First-principles data

Compound & Symmetry & Theory & L* & a* value & Colour coordinate b* & Chroma C* \\
\hline
Fe$_4$MoTi$_5$ & P4/mmm & DFT (r2SCAN) & 81 & 1 & 0.00 & 1 \\
W3CrB2 & Fmm2 & DFT (r2SCAN) & 78 & 1 & 1 & 2 \\
GaIn$_2$Sn$_2$ & C2/m & DFT (r2SCAN) & 95 & 0.00 & 0.00 & 0.00 \\
Ba$_2$S$_3$Y & C2/m & r2SCAN+rVV10 & 29 & -6 & -19 & 20 \\
ScAgZnIn & F-43m & DFT (r2SCAN) & 80 & 6 & 5 & 8 \\
Ge$_2$Si$_2$Sr$_3$ & Immm & DFT (r2SCAN) & 60 & 2 & -13 & 14 \\
AlCu$_3$La$_2$ & P6$_3$/mmc & DFT (r2SCAN) & 85 & -3 & 2 & 3 \\
Ac2RhCl & R-3m & r2SCAN+rVV10 & 62 & 3 & -3 & 4 \\
BaAsF & C2/m & r2SCAN+rVV10 & 66 & -1 & -3 & 3 \\
Ir$_5$RhSc$_6$ & Cmmm & DFT (r2SCAN) & 78 & 3 & 26 & 26 \\
AlRu$_2$Si & Fm-3m & DFT (r2SCAN) & 61 & -8 & -12 & 14 \\
Al$_2$Cu$_3$Pd$_4$ & P-3m1 & DFT (r2SCAN) & 83 & 1 & 9 & 9 \\
Au$_2$BaP$_2$Sr & P-3m1 & DFT (r2SCAN) & 70 & 0.00 & -1 & 1 \\
AuHfPd & C2/m & DFT (r2SCAN) & 70 & -4 & -4 & 6 \\
C$_2$DyMo & Pnma & DFT (r2SCAN) & 75 & 2 & 1 & 3 \\
Al$_8$MgY$_3$ & R3m & DFT (r2SCAN) & 84 & -2 & 3 & 4 \\